r2SCAN gives Li3CrO4Cl (space group P4/nmm, tetragonal) an electrons per atom (filled shells, Cr 3d) of 3.9, a band centre from the valence band top (filled shells, Cr 3d) of -3.61 eV, an electrons per atom (filled shells, Cl 3p) of 5.7, a band centre from the valence band top (filled shells, Cl 3p) of -1.18 eV, an electrons per atom (filled shells, O 2p) of 4.8 and a band centre from the valence band top (filled shells, O 2p) of -1.99 eV.

r2SCAN+rVV10 gives Sn5TeSe5 (space group C2/m) an electrons per atom (filled shells, Sn 5s) of 1.8, a band centre from the Fermi level (filled shells, Sn 5s) of -6.24 eV, an electrons per atom (filled shells, Sn 5p) of 1.9, an electrons per atom (filled shells, Te 5s) of 1.7, a band centre from the Fermi level (filled shells, Te 5s) of -11.72 eV and an electrons per atom (filled shells, Te 5p) of 4.2.

r2SCAN gives Cu4Au5Ga2 (space group C2/m) an electrons per atom (filled shells, Cu 3d) of 9.8, a band centre from the Fermi level (filled shells, Cu 3d) of -2.81 eV, an electrons per atom (filled shells, Au 5d) of 9.7, a band centre from the Fermi level (filled shells, Au 5d) of -5.07 eV, an electrons per atom (filled shells, Ga 4s) of 1.4 and a band centre from the Fermi level (filled shells, Ga 4s) of -6.87 eV.

r2SCAN+rVV10 predicts that C11H9Cl2NO6 (space group P-1, triclinic) has an electrons per atom (filled shells, N 2p) of 3.2, a band centre from the valence band top (filled shells, N 2p) of -7.05 eV, an electrons per atom (filled shells, Cl 3p) of 5.0 and a band centre from the valence band top (filled shells, Cl 3p) of -3.48 eV.

r2SCAN+rVV10 predicts that Ba2S3 (space group I41md) has an electrons per atom (filled shells, Ba 5p) of 6.0, a band centre from the valence band top (filled shells, Ba 5p) of -12.18 eV, an electrons per atom (filled shells, S 3p) of 5.0 and a band centre from the valence band top (filled shells, S 3p) of -1.93 eV.

r2SCAN predicts that Rh5B4 (space group P63/mmc) has an electrons per atom (filled shells, Rh 4d) of 8.2, a band centre from the Fermi level (filled shells, Rh 4d) of -3.06 eV, an electrons per atom (filled shells, B 2p) of 2.3 and a band centre from the Fermi level (filled shells, B 2p) of -4.69 eV.

r2SCAN gives LuNi4Sn (space group F-43m, cubic) an electrons per atom (filled shells, Lu 5d) of 2.6, a band centre from the Fermi level (filled shells, Lu 5d) of -3.24 eV, an electrons per atom (filled shells, Lu 4f) of 14, a band centre from the Fermi level (filled shells, Lu 4f) of -4.50 eV, an electrons per atom (filled shells, Ni 3d) of 8.9 and a band centre from the Fermi level (filled shells, Ni 3d) of -1.91 eV.

r2SCAN+U predicts that Cs2Zn3NpF12 (space group R-3m) has an electrons per atom (filled shells, Np 5f) of 3.6, a band centre from the valence band top (filled shells, Np 5f) of -1.29 eV, an electrons per atom (filled shells, F 2p) of 5.7 and a band centre from the valence band top (filled shells, F 2p) of -3.69 eV.

r2SCAN gives CaPd6Sn (space group P-6m2, hexagonal) an electrons per atom (filled shells, Pd 4d) of 9.5, a band centre from the Fermi level (filled shells, Pd 4d) of -2.48 eV, an electrons per atom (filled shells, Sn 5s) of 1.4, a band centre from the Fermi level (filled shells, Sn 5s) of -7.91 eV, an electrons per atom (filled shells, Sn 5p) of 2.5 and a band centre from the Fermi level (filled shells, Sn 5p) of -3.95 eV.

r2SCAN predicts that shandite-type Ni3Tl2S2 has an electrons per atom (filled shells, Ni 3d) of 8.8, a band centre from the Fermi level (filled shells, Ni 3d) of -1.93 eV, an electrons per atom (filled shells, Tl 6s) of 1.6, a band centre from the Fermi level (filled shells, Tl 6s) of -6.47 eV, an electrons per atom (filled shells, Tl 6p) of 1.7 and an electrons per atom (filled shells, S 3p) of 4.5.

r2SCAN predicts that CeMnGe (space group P4/nmm, tetragonal) has an electrons per atom (filled shells, Ce 5d) of 2.2, a band centre from the Fermi level (filled shells, Ce 5d) of -2.18 eV, an electrons per atom (filled shells, Ce 4f) of 1.2, a band centre from the Fermi level (filled shells, Ce 4f) of -0.42 eV, an electrons per atom (filled shells, Mn 3d) of 5.5 and a band centre from the Fermi level (filled shells, Mn 3d) of -3.47 eV.

r2SCAN predicts that Pt3AgB (space group R-3m, rhombohedral) has an electrons per atom (filled shells, Pt 5d) of 9.0, a band centre from the Fermi level (filled shells, Pt 5d) of -3.41 eV, an electrons per atom (filled shells, Ag 4d) of 9.8, a band centre from the Fermi level (filled shells, Ag 4d) of -4.20 eV, an electrons per atom (filled shells, B 2p) of 2.4 and a band centre from the Fermi level (filled shells, B 2p) of -5.49 eV.